Simulation summary

Within r²SCAN, Re on Hf's site in HfZrO4 (Cmmm) is found to have a distance from the Re atom to its nearest neighbour, O (charge -3) of 2.04 Å and a displacement of the Re atom from the lattice site (charge -3) of 0.24 Å.